{"formula": "pyrite-type GeN2", "xc": "r2SCAN", "static dielectric constant": 14.8}
{"formula": "tetragonal ordered Ta0.5Nb0.5CoGe", "sg": "P-4m2", "xc": "r2SCAN", "static dielectric constant": 29.6}
{"formula": "orthorhombic ordered Zr0.5Ti1.5N2O", "sg": "Amm2", "xc": "r2SCAN+D3(BJ)-ATM", "static dielectric constant": 24.9}
{"formula": "tetragonal Ba2AlO3Cl", "sg": "P4/nmm", "xc": "PBEsol", "static dielectric constant": 14.5}